DFT results

Mn2CaC2 (space group No. 139) | DFT (r2SCAN) | ρλ figure of merit along the worst transport axis: 160 ×10⁻¹⁶ Ω m²
Zn3PtRh2Zr3 (space group No. 189) | DFT (r2SCAN) | DOS at E_F with SOC: 0.70 per eV per atom | cohesive energy per atom with spin-orbit coupling (SOC): 4.84 eV per atom
BiTbCl6 (space group No. 5) | hybrid DFT (HSE06) (remark: 4f levels left out) | computed E_gap: 5.08 eV
NpNaH2Cl8 (space group No. 2) | r2SCAN+rVV10 | B_0: 10 GPa
Ni3Hf4P8 (space group No. 115) | DFT (r2SCAN) | shear modulus of elasticity: 81.4 GPa | Young's modulus (Y): 209 GPa | Poisson coefficient: 0.29 | ρ_calc: 8.53 g/cc | bulk modulus of elasticity: 162 GPa | universal anisotropy index A^U: 0.19
NpMgSr2S5 (space group No. 36) | DFT (r2SCAN) | electron band mass: 7.60 m₀
Ta2CoO6 (space group No. 150) | r2SCAN+U | E_above_hull: 12 meV per atom | ρ_calc: 8.58 g/cc | heat of formation with spin-orbit effects included: -2.799 eV per atom
Na2CaMnAl2P2O10H2F4 (space group No. 2) | r2SCAN+U | mean Bader charge on oxygen atoms: -1.58 e | mean Bader charge on fluorine atoms: -0.89 e
ZnGa8Al5 (space group I-4) | DFT (r2SCAN) | hyperbolic bandwidth: 0.00 eV | mean imaginary dielectric constant ε₂ due to interband transitions at wavelengths of 800 to 2500 nm: 116
Nb3CaO8 (space group No. 8) | DFT (r2SCAN) | Ca 3d PDOS at E_F (states/eV/Ca atom): 0.003 | Nb 4d PDOS at E_F (states/eV/Nb atom): 0.30 | O 2p PDOS at E_F (states/eV/O atom): 0.013
TaW2 (space group Cmcm) | DFT (r2SCAN) | density of states at the Fermi level: 0.39 per eV per atom
pyrochlore Gd2Pb2O7 | DFT (r2SCAN) | Gd-projected spin moment magnitude from a calculation with spin-orbit coupling: 6.85 Bohr magnetons